Computed values

GaAlBAs3 (space group C2221), Si_B, 1 in every 4 substituted | PBE (remark: doubtful) | ΔE_sub: 0.27 eV
NiCu (space group P-6m2) | PBEsol (remark: doubtful) | N(E) within ~0.2 eV of EF: 0.835 states/eV per atom
AlB3N4, sheet | HSE06 | calculated bandgap: 5.10 eV
Ga3PAsSb (space group Cm) | r2SCAN+D3(BJ) | hole effective mass (harmonic mean over directions): 0.094 m_e
AuCuSn2 (space group P312) | PBEsol | heat of formation: -0.13 eV/atom
SnPbSe2 (space group P4/mmm) | PET-OMAD-S (machine-learned potential) | θD^el: 191.4 K
half-Heusler MnCoSb (space group F-43m), (110) surface, 8.2 Å film | MACE-MPA-0 (machine-learned potential) | E_surf: 1.13 J/m2
greenockite (CdS) | PET-OMAD-S (machine-learned potential) | heat of formation: -0.63 eV/atom; vs lab value: formation enthalpy = -0.746 eV/atom (298 K)